{"compound": "TiV7Al4C4", "space_group": "Pm, #6", "system": "niobium at the vanadium position (site 7 of 7), 14.3% Nb", "method": "r²SCAN", "density of electronic states g(E) within roughly 0.4 eV on either side of the Fermi level [states/eV per atom]": 0.500}
{"compound": "Sn3Ge3N8", "space_group": "P-6", "system": "Si substituting for N (next to 2 Ge and 1 Sn), 6.25% Si", "method": "LDA", "theoretical widest DOS gap near the Fermi level EF [eV]": 0.205, "theoretical gap between the highest occupied and lowest unoccupied levels [eV]": 0.000}
{"compound": "AuInTe2", "space_group": "R3m, #160", "method": "PET-OMat-S (machine-learned potential)", "C44 [GPa]": 6.63}
{"compound": "TaWMoN3", "space_group": "R3, #146", "system": "neutral molybdenum vacancy, 24-atom cell", "method": "MS2", "density of electronic states g(E) within roughly 0.4 eV on either side of the Fermi level [states/eV per atom]": 0.263}